Q: What does HSE06 give for RhAsS [P213]?
A: The enthalpy of formation is -0.86 eV atom⁻¹.

Q: What does PBEsol give for La3ZnN3 [P4/mmm]?
A: The enthalpy of formation is -1.14 eV atom⁻¹.

Q: What does OFR2 give for CuHf2Sb3 [P-4m2]?
A: The enthalpy of formation is -0.40 eV atom⁻¹.

Task: estimate the r2SCAN+SOC result for La2AgAuIn2Ga4 [C2].
Answer: enthalpy of formation -0.61 eV atom⁻¹

Task: estimate the PET-OMat-S (machine-learned potential) result for MgZnHfTiN4 [P2/m].
Answer: enthalpy of formation -1.15 eV atom⁻¹

Task: estimate the BEEF-vdW result for W3Rh [Fm-3m].
Answer: enthalpy of formation 0.25 eV atom⁻¹

Task: estimate the PET-OMAD-S (machine-learned potential) result for Nb2W5 [R-3m].
Answer: enthalpy of formation -0.04 eV atom⁻¹

Q: What does HSE06 give for NbAs2 [P6422]?
A: The enthalpy of formation is -0.32 eV atom⁻¹.

Q: What does r2SCAN+D3(BJ) give for GeZr2O6 [Cm]?
A: The enthalpy of formation is -2.95 eV atom⁻¹.

Task: estimate the PBEsol result for BaSrAuSb [F-43m].
Answer: enthalpy of formation -0.91 eV atom⁻¹

Task: estimate the r2SCAN+D3(BJ)-ATM result for ordered BaS0.25Se0.75 [Pmmm].
Answer: enthalpy of formation -2.43 eV atom⁻¹

Task: estimate the PET-OMAD-S (machine-learned potential) result for ordered Ga0.75Al0.25As [P3m1].
Answer: enthalpy of formation -0.34 eV atom⁻¹

Q: What does LDA give for Pb6CdTe7 [I4/mmm] (remark: doubtful: it includes the strain energy of another functional's geometry)?
A: The enthalpy of formation is -0.33 eV atom⁻¹.

Q: What does HSE06 give for SrIn3 [R-3m] (remark: doubtful: it includes the strain energy of another functional's geometry)?
A: The enthalpy of formation is -0.30 eV atom⁻¹.

Q: What does LDA give for Li3AgBr4 [I-42m]?
A: The enthalpy of formation is -1.45 eV atom⁻¹.

Q: What does mBEEF give for RuPdP [P4/nmm] (remark: doubtful: it includes the strain energy of another functional's geometry)?
A: The enthalpy of formation is -0.46 eV atom⁻¹.